Simulation summary

YScSe2 (P-3m1), (10-10) surface, 9.9 Å film
functional: PBEsol
remark: doubtful
density of states within about 0.2 eV of the Fermi energy: 0.685 states/eV per atom

monoclinic ordered InTe₀.₅Se₀.₅ (Cm, No. 8), As_Se defect, 1 out of 9
functional: PBEsol+D3(BJ)
calculated widest band gap in the vicinity of the Fermi level: 0.320 eV
calculated energy of the lowest unoccupied state relative to the highest occupied state: 0.000 eV

sapphire (Al₂O₃), Pt_Al defect, 1 out of 16
functional: DD-RSH-CAM
calculated energy of the lowest unoccupied state relative to the highest occupied state: 4.047 eV
M_tot per cell: 1 Bohr magnetons
largest atomic spin magnetic moment: 0.592 Bohr magnetons

beta-Ni₂P₂O₇, (110)-oriented surface, slab thickness = 14.9 Å
functional: HSE06
remark: not the ground state
largest atomic spin magnetic moment: 1.787 Bohr magnetons

cubic V₂WFe (Fm3̄m, No. 225), (110)-oriented surface, slab thickness = 4.2 Å
functional: HSE12
remark: doubtful: it includes the strain energy of another functional's geometry
surface energy: 3.3 J/m²

tetragonal HfZr₄Zn (P4/mmm, No. 123), (110)-oriented surface, slab thickness = 8.9 Å
functional: optB88-vdW
work function φ: 4.2 eV

triclinic Pb₆Te₃SeBr₄ (P1, No. 1)
functional: HSE06
calculated energy band gap: 1.6 eV

monoclinic Ta₂WMo₈ (C2/m, No. 12)
functional: PBEsol
density of states within about 0.4 eV of the Fermi energy: 0.514 states/eV per atom
shear modulus (VRH average): 122.4 GPa
modulus of elasticity (Hill average): 319.1 GPa
ν_H: 0.304
polycrystalline longitudinal sound velocity: 5.869 km s⁻¹
transverse acoustic velocity v_T in polycrystalline form: 3.116 km s⁻¹

tetragonal Zr₂NbAu (P4/mmm, No. 123)
functional: r²SCAN
formation enthalpy: -0.3 eV atom⁻¹

trigonal Pt₃Pd₃GeSi₂ (P3, No. 143)
functional: BEEF-vdW
density of states within about 0.4 eV of the Fermi energy: 0.221 states/eV per atom

CsKSnZn (Amm2, orthorhombic), Rb incorporated on the K sublattice, 1 of 8 replaced
functional: HSE06
remark: doubtful: it includes the strain energy of another functional's geometry
energy of substitution: 0.0 eV

orthorhombic Fe₂PdAl₂B₂ (Cmmm, No. 65), (100)-oriented surface, slab thickness = 7.2 Å
functional: r2SCAN+rVV10
density of states within about 0.2 eV of the Fermi energy: 0.407 states/eV per atom
spin polarization near E_F: -31.72 %
largest atomic spin magnetic moment: 2.156 Bohr magnetons

rhombohedral Hf₂GaC (R3m, No. 160), Sn_Ga defect, 1 out of 7
functional: optB88-vdW
density of states within about 0.4 eV of the Fermi energy: 0.331 states/eV per atom

monoclinic AuAgCuIn₃ (C2/m, No. 12)
functional: r²SCAN
lattice parameter a: 9.246 Å
unit cell dimension b: 5.607 Å
c lattice constant: 9.323 Å

trigonal SrMg₅Bi₄ (P3̄m1, No. 164)
functional: HSE06
calculated widest band gap in the vicinity of the Fermi level: 0.585 eV
calculated energy of the lowest unoccupied state relative to the highest occupied state: 0.585 eV

monoclinic MgHf₅Ir₆ (C2/m, No. 12), Fe_Ir defect (next to 6 Hf, 4 Ir and 2 Mg), 1 out of 12
functional: r2SCAN+rVV10
energy of substitution: 1.8 eV